Simulation summary

We ran GGA-PBEsol on KLi2As (R-3m) and found that its density is 2.285 g/cm^3, its average nearest-neighbor distance is 2.712 Å, its unit-cell edge length a is 4.409 Å, its c lattice constant is 16.56 Å and its mean distance between the arsenic site and the 6 closest atoms is 2.572 Å.